Within r²SCAN, Mg<sub>12</sub>Ba (space group I4/mmm) is found to have an absorption of a small sphere in water (400 to 700 nm) of 9.8 μm²/μm³ and an absorption of a small sphere in water (700 to 1350 nm) of 2.2 μm²/μm³. GdK<sub>3</sub>At<sub>6</sub> (space group C2) was studied in r2SCAN+rVV10, where its electrons per atom (filled shells, At 6p) equals 5.5 and its band centre from the valence band top (filled shells, At 6p) equals -0.99 eV. Within r2SCAN+rVV10, ScH2Cl (space group R-3m) is found to have a distance to the next valence band of 2.56 eV. Cs6Au3H2Br (space group C2/m) was studied in r2SCAN+rVV10, where its electrons per atom (filled shells, Cs 5p) equals 6.0, its band centre from the valence band top (filled shells, Cs 5p) equals -8.12 eV, its electrons per atom (filled shells, Au 5d) equals 10, its band centre from the valence band top (filled shells, Au 5d) equals -1.82 eV, its electrons per atom (filled shells, H 1s) equals 1.6 and its band centre from the valence band top (filled shells, H 1s) equals -0.21 eV.